Simulation summary

According to r²SCAN+rVV10, AgSbSe2 (Cm) has a spectral reflectance R(λ) at 450 nm of 47 %, a spectral reflectance R(λ) at 550 nm of 58 %, a spectral reflectance R(λ) at 633 nm of 59 % and a spectral reflectance R(λ) at 650 nm of 58 %.
According to r2SCAN, TiTaPdCu (P4mm) has a nearest-neighbour Ta–Cu distance of 2.65 angstrom and a nearest-neighbour Ti–Pd distance of 2.66 angstrom.